MACE-MPA-0 (machine-learned potential) gives ordered In$_{0.2}$Al$_{0.8}$P$_{0.2}$As$_{0.8}$ (R3m) a G$_H$ of 31.54 GPa, a VRH Young's modulus of 83.16 GPa, an elastic stiffness c11 of 129.7 GPa, an elastic stiffness c12 of 55.66 GPa, an elastic stiffness c13 of 44.72 GPa and an elastic stiffness c33 of 136.8 GPa.
GGA-PBEsol predicts that Mg$_2$O$_4$Pt (Cmmm) (remark: doubtful) has a conduction-band effective mass of 0.91 m0.